Simulation summary

compound & space group & theory & atomic volume [Å^3/atom] \\
\hline
ordered Cs$_{0.5}$K$_{0.25}$Rb$_{0.25}$Mg$_{0.5}$Cd$_{0.5}$Sb & Fmm2, #42 & SCAN & 35.1 \\